Calculated properties

Formula & Symmetry & Case & Functional & Remark & Result \\
\hline
Hf$_3$TiPd$_2$ & P4mm & - & GGA-PBEsol & - & volume 18.0 Å³ per atom \\
Al$_2$NP & R3m & - & HSE & - & theoretical band gap 0.32 eV \\
Ga$_7$P$_3$N$_2$Sb$_2$ & R3m & - & PET-OMat-S (machine-learned potential) & - & elastic constant C11 73.49 GPa; elastic constant C12 58.83 GPa; elastic constant C13 56.47 GPa; elastic constant C33 126.2 GPa; elastic constant C44 -24.04 GPa \\
ZrAuGe$_2$ & P4/nmm & using the ZrCuGe$_2$ cell parameters & HSE & without LO-TO splitting & highest zone-center phonon 260 cm⁻¹ \\